Simulation summary

r²SCAN molecular dynamics gives the recoil ejection of F from the surface of initially clean Si(100)-p(2×2) (asymmetric dimers) with 13.5 F/nm² added (kick along the outward normal to the F atom, which has 1 F-Si bond to the surface and is outermost, 1.18 nm² cell at 0 K, one trajectory after a recoil of 7.563 eV) a maximum restoring force on the F atom of 3.80 eV/Å, a fluorine height increase Δh at peak force of 0.54 Å, a polar ejection angle θ as the F clears the surface of 35 deg, an E<sub>kin</sub>,∥(F) on clearing the surface of 0.34 eV, a total kinetic energy of the slab atoms at the moment the F comes clear of 0.45 eV and a maximum substrate atom displacement at the moment of F escape of 0.58 Å.